formula  functional  ΔE relative to Pa-3 [meV per atom]
rutile germania  SCAN+rVV10  -218.6